Simulation summary

| compound | system | functional | calculated smallest direct gap [eV] | hole mass (harmonic mean over directions) [m_e] | energy relative to the unstrained cell [meV/atom] | uniaxial stress, positive in tension [GPa] |
|---|---|---|---|---|---|---|
| β-magnesium pyrovanadate | -1% [010] uniaxial strain | HSE06 | 4.566 | 2.747 | 0.476 | -1.203 |